{"compound": "TlAgZrF6", "space_group": "No. 149", "method": "r2SCAN shifted to the HSE06 gap", "onset of direct absorption at 1 per μm [eV]": 5.94, "computed onset above band gap [eV]": 0.56, "onset of direct absorption at 10 per μm [eV]": 6.66, "direct absorption at 589 nm [per μm]": 0.00, "efficiency of an ideal solar cell 0.5 μm thick by direct absorption [%]": 0.0}
{"compound": "RbK3H4", "space_group": "No. 139", "method": "r2SCAN shifted to the HSE06 gap", "onset of direct absorption at 1 per μm [eV]": 4.19, "computed onset above band gap [eV]": 0.05, "onset of direct absorption at 10 per μm [eV]": 4.45, "direct absorption at 589 nm [per μm]": 0.00, "efficiency of an ideal solar cell 0.5 μm thick by direct absorption [%]": 0.0}
{"compound": "C10H14Cl2CoN2O2", "space_group": "P-1", "method": "r2SCAN+rVV10 shifted to the HSE06 gap", "onset of direct absorption at 1 per μm [eV]": 5.43, "computed onset above band gap [eV]": 1.08, "onset of direct absorption at 10 per μm [eV]": 5.51, "direct absorption at 589 nm [per μm]": 0.00, "efficiency of an ideal solar cell 0.5 μm thick by direct absorption [%]": 0.0}
{"compound": "VBO4", "space_group": "No. 2", "method": "r2SCAN shifted to the HSE06 gap", "onset of direct absorption at 1 per μm [eV]": 4.25, "computed onset above band gap [eV]": 0.06, "onset of direct absorption at 10 per μm [eV]": 4.64, "direct absorption at 589 nm [per μm]": 0.00, "efficiency of an ideal solar cell 0.5 μm thick by direct absorption [%]": 0.0}
{"compound": "Cs4TlF5", "space_group": "I4", "method": "r2SCAN shifted to the HSE06 gap + spin-orbit coupling", "onset of direct absorption at 1 per μm [eV]": 5.54, "computed onset above band gap [eV]": 0.04, "onset of direct absorption at 10 per μm [eV]": 5.54, "direct absorption at 589 nm [per μm]": 0.00, "efficiency of an ideal solar cell 0.5 μm thick by direct absorption [%]": 0.0}
{"compound": "Rb2VOF5", "space_group": "No. 107", "method": "r2SCAN shifted to the HSE06 gap", "onset of direct absorption at 1 per μm [eV]": 5.57, "computed onset above band gap [eV]": 0.63, "onset of direct absorption at 10 per μm [eV]": 5.96, "direct absorption at 589 nm [per μm]": 0.00, "efficiency of an ideal solar cell 0.5 μm thick by direct absorption [%]": 0.0}
{"compound": "Al3O3(PO4)", "space_group": "No. 160", "method": "r2SCAN shifted to the HSE06 gap", "onset of direct absorption at 1 per μm [eV]": 7.81, "computed onset above band gap [eV]": 0.40, "onset of direct absorption at 10 per μm [eV]": 8.78, "direct absorption at 589 nm [per μm]": 0.00, "efficiency of an ideal solar cell 0.5 μm thick by direct absorption [%]": 0.0}
{"compound": "CdI2-type TiCl2", "space_group": "P-3m1", "method": "r2SCAN+U+rVV10 shifted to the HSE06 gap", "onset of direct absorption at 1 per μm [eV]": 2.84, "computed onset above band gap [eV]": 0.22, "onset of direct absorption at 10 per μm [eV]": 2.87, "direct absorption at 589 nm [per μm]": 0.00, "efficiency of an ideal solar cell 0.5 μm thick by direct absorption [%]": 5.0}
{"compound": "TlCeGeS4", "space_group": "No. 2", "method": "r2SCAN+rVV10 shifted to the HSE06 gap", "onset of direct absorption at 1 per μm [eV]": 3.01, "computed onset above band gap [eV]": 0.18, "onset of direct absorption at 10 per μm [eV]": 4.95, "direct absorption at 589 nm [per μm]": 0.00, "efficiency of an ideal solar cell 0.5 μm thick by direct absorption [%]": 2.7}
{"compound": "InB3O6", "space_group": "No. 5", "method": "r2SCAN shifted to the HSE06 gap", "onset of direct absorption at 1 per μm [eV]": 5.98, "computed onset above band gap [eV]": 0.71, "onset of direct absorption at 10 per μm [eV]": 7.03, "direct absorption at 589 nm [per μm]": 0.00, "efficiency of an ideal solar cell 0.5 μm thick by direct absorption [%]": 0.0}
{"compound": "Sr3O2(SO4)", "space_group": "Cmc21", "method": "r2SCAN shifted to the HSE06 gap", "onset of direct absorption at 1 per μm [eV]": 4.63, "computed onset above band gap [eV]": 0.67, "onset of direct absorption at 10 per μm [eV]": 5.95, "direct absorption at 589 nm [per μm]": 0.00, "efficiency of an ideal solar cell 0.5 μm thick by direct absorption [%]": 0.0}
{"compound": "Rb2BaFeO4", "space_group": "No. 82", "method": "r2SCAN+U shifted to the HSE06 gap", "onset of direct absorption at 1 per μm [eV]": 3.00, "computed onset above band gap [eV]": 0.10, "onset of direct absorption at 10 per μm [eV]": 3.06, "direct absorption at 589 nm [per μm]": 0.00, "efficiency of an ideal solar cell 0.5 μm thick by direct absorption [%]": 4.4}
{"compound": "NiGa2GeO6", "space_group": "No. 15", "method": "r2SCAN+U shifted to the HSE06 gap", "onset of direct absorption at 1 per μm [eV]": 4.20, "computed onset above band gap [eV]": 0.62, "onset of direct absorption at 10 per μm [eV]": 5.35, "direct absorption at 589 nm [per μm]": 0.00, "efficiency of an ideal solar cell 0.5 μm thick by direct absorption [%]": 0.1}
{"compound": "SrCo2(HAsO4)(AsO4)(OH)·H2O", "space_group": "P21/c", "method": "r2SCAN+U shifted to the HSE06 gap", "onset of direct absorption at 1 per μm [eV]": 4.81, "computed onset above band gap [eV]": 0.57, "onset of direct absorption at 10 per μm [eV]": 5.98, "direct absorption at 589 nm [per μm]": 0.00, "efficiency of an ideal solar cell 0.5 μm thick by direct absorption [%]": 0.0}
{"compound": "Na3ScSi2O7", "space_group": "No. 62", "method": "r2SCAN shifted to the HSE06 gap", "onset of direct absorption at 1 per μm [eV]": 6.39, "computed onset above band gap [eV]": 0.89, "onset of direct absorption at 10 per μm [eV]": 6.86, "direct absorption at 589 nm [per μm]": 0.00, "efficiency of an ideal solar cell 0.5 μm thick by direct absorption [%]": 0.0}
{"compound": "Cs3SrCu2(SCN)7", "space_group": "No. 121", "method": "r2SCAN shifted to the HSE06 gap", "onset of direct absorption at 1 per μm [eV]": 4.43, "computed onset above band gap [eV]": 0.01, "onset of direct absorption at 10 per μm [eV]": 4.72, "direct absorption at 589 nm [per μm]": 0.00, "efficiency of an ideal solar cell 0.5 μm thick by direct absorption [%]": 0.0}